DFT results

Task: estimate the r²SCAN result for SrLaAl (P63/mmc).
Answer: Q_LSP (−ε′/ε″) at 633 nm 0.24, solar absorptance α_s (opaque) 44 %, visible light transmission (VLT) through a 10 nm film 29 %, hyperbolic window width 0.00 eV and average interband dielectric loss factor ε″ over the 800–2500 nm band 33

Q: What does r²SCAN give for CeNi4PdH7 (F-43m)?
A: The Q_LSP (−ε′/ε″) at 633 nm is 0.27, the solar absorptance α_s (opaque) is 47 %, the visible light transmission (VLT) through a 10 nm film is 37 % and the average interband dielectric loss factor ε″ over the 800–2500 nm band is 35.

Q: What does r²SCAN give for LiTaIr2 (Fm-3m)?
A: The Q_LSP (−ε′/ε″) at 633 nm is 0.33, the solar absorptance α_s (opaque) is 41 %, the visible light transmission (VLT) through a 10 nm film is 30 % and the average interband dielectric loss factor ε″ over the 800–2500 nm band is 53.

Q: What does r²SCAN+rVV10 give for Te2Se (P6_3/mmc, hexagonal)?
A: The Q_LSP (−ε′/ε″) at 633 nm is 1.5, the solar absorptance α_s (opaque) is 19 %, the visible light transmission (VLT) through a 10 nm film is 17 %, the hyperbolic window width is 0.00 eV and the average interband dielectric loss factor ε″ over the 800–2500 nm band is 145.

Q: What does r²SCAN give for the lanthanum yttrium gold germanide LaYAu2Ge2 (P3m1, trigonal)?
A: The Q_LSP (−ε′/ε″) at 633 nm is 0.13, the solar absorptance α_s (opaque) is 45 %, the visible light transmission (VLT) through a 10 nm film is 22 %, the hyperbolic window width is 0.00 eV and the average interband dielectric loss factor ε″ over the 800–2500 nm band is 17.

Task: estimate the r²SCAN result for KTl (P63/mmc).
Answer: Q_LSP (−ε′/ε″) at 633 nm 0.57, solar absorptance α_s (opaque) 44 %, visible light transmission (VLT) through a 10 nm film 40 %, hyperbolic window width 0.00 eV and average interband dielectric loss factor ε″ over the 800–2500 nm band 31

Q: What does r²SCAN+rVV10 give for GeSb4Te4 (P-3m1)?
A: The Q_LSP (−ε′/ε″) at 633 nm is 0.37, the solar absorptance α_s (opaque) is 29 %, the visible light transmission (VLT) through a 10 nm film is 8 %, the hyperbolic window width is 0.00 eV and the average interband dielectric loss factor ε″ over the 800–2500 nm band is 49.

Q: What does r²SCAN give for SrScIn (P63/mmc)?
A: The Q_LSP (−ε′/ε″) at 633 nm is 0.32, the solar absorptance α_s (opaque) is 44 %, the visible light transmission (VLT) through a 10 nm film is 38 %, the hyperbolic window width is 0.00 eV and the average interband dielectric loss factor ε″ over the 800–2500 nm band is 34.

Task: estimate the r²SCAN+rVV10 result for bismuth arsenide (BiAs) (Fm-3m, cubic).
Answer: Q_LSP (−ε′/ε″) at 633 nm 3.9, solar absorptance α_s (opaque) 8 %, visible light transmission (VLT) through a 10 nm film 13 % and average interband dielectric loss factor ε″ over the 800–2500 nm band 229

Task: estimate the r²SCAN+rVV10 result for BiIn2SbTe4 (P2/m, monoclinic).
Answer: Q_LSP (−ε′/ε″) at 633 nm 0.62, solar absorptance α_s (opaque) 28 %, visible light transmission (VLT) through a 10 nm film 16 %, hyperbolic window width 0.00 eV and average interband dielectric loss factor ε″ over the 800–2500 nm band 79

Task: estimate the r²SCAN+rVV10 result for the potassium silver palladium chloride K3Ag2PdCl9 (P-3m1, trigonal).
Answer: Q_LSP (−ε′/ε″) at 633 nm 0.54, solar absorptance α_s (opaque) 59 %, visible light transmission (VLT) through a 10 nm film 78 %, hyperbolic window width 0.00 eV and average interband dielectric loss factor ε″ over the 800–2500 nm band 16

Task: estimate the r²SCAN+rVV10 result for SnAs2Po4 (R-3m, rhombohedral).
Answer: Q_LSP (−ε′/ε″) at 633 nm 1.7, solar absorptance α_s (opaque) 16 %, visible light transmission (VLT) through a 10 nm film 14 %, hyperbolic window width 0.00 eV and average interband dielectric loss factor ε″ over the 800–2500 nm band 134

Q: What does r²SCAN give for Ta6Cu8Be15 (Fm-3m)?
A: The Q_LSP (−ε′/ε″) at 633 nm is 0.13, the solar absorptance α_s (opaque) is 40 %, the visible light transmission (VLT) through a 10 nm film is 21 % and the average interband dielectric loss factor ε″ over the 800–2500 nm band is 51.

Task: estimate the r²SCAN result for the zirconium rhodium silicide Zr2Rh12Si7 (P-3, trigonal).
Answer: Q_LSP (−ε′/ε″) at 633 nm 0.00, solar absorptance α_s (opaque) 41 %, visible light transmission (VLT) through a 10 nm film 20 %, hyperbolic window width 0.00 eV and average interband dielectric loss factor ε″ over the 800–2500 nm band 50

Task: estimate the r²SCAN result for Sc6Te3Se2S (C2/m, monoclinic).
Answer: Q_LSP (−ε′/ε″) at 633 nm 0.11, solar absorptance α_s (opaque) 55 %, visible light transmission (VLT) through a 10 nm film 54 %, hyperbolic window width 0.00 eV and average interband dielectric loss factor ε″ over the 800–2500 nm band 27

Q: What does r²SCAN give for Ba2Pd2Si (Fdd2)?
A: The Q_LSP (−ε′/ε″) at 633 nm is 0.30, the solar absorptance α_s (opaque) is 48 %, the visible light transmission (VLT) through a 10 nm film is 36 %, the hyperbolic window width is 0.00 eV and the average interband dielectric loss factor ε″ over the 800–2500 nm band is 28.

Task: estimate the r²SCAN+rVV10 result for NiSnSe4 (C2/m).
Answer: Q_LSP (−ε′/ε″) at 633 nm 0.13, solar absorptance α_s (opaque) 52 %, visible light transmission (VLT) through a 10 nm film 40 %, hyperbolic window width 0.00 eV and average interband dielectric loss factor ε″ over the 800–2500 nm band 21

Q: What does r²SCAN give for intermetallic CeMgTl (P-62m, hexagonal)?
A: The Q_LSP (−ε′/ε″) at 633 nm is 0.10, the solar absorptance α_s (opaque) is 42 %, the visible light transmission (VLT) through a 10 nm film is 21 %, the hyperbolic window width is 0.00 eV and the average interband dielectric loss factor ε″ over the 800–2500 nm band is 34.

Task: estimate the r²SCAN+U result for AgNi3O2F6 (P-3m1).
Answer: Q_LSP (−ε′/ε″) at 633 nm 0.02, solar absorptance α_s (opaque) 73 %, visible light transmission (VLT) through a 10 nm film 72 %, hyperbolic window width 0.09 eV and average interband dielectric loss factor ε″ over the 800–2500 nm band 7.5

Q: What does r²SCAN give for the scandium gold gallium oxide Sc4AuGaO (Cmcm, orthorhombic)?
A: The Q_LSP (−ε′/ε″) at 633 nm is 0.05, the solar absorptance α_s (opaque) is 46 %, the visible light transmission (VLT) through a 10 nm film is 27 %, the hyperbolic window width is 0.00 eV and the average interband dielectric loss factor ε″ over the 800–2500 nm band is 30.

Task: estimate the r²SCAN result for YScSeS (R3m, rhombohedral).
Answer: Q_LSP (−ε′/ε″) at 633 nm 0.59, solar absorptance α_s (opaque) 48 %, visible light transmission (VLT) through a 10 nm film 49 %, hyperbolic window width 0.00 eV and average interband dielectric loss factor ε″ over the 800–2500 nm band 36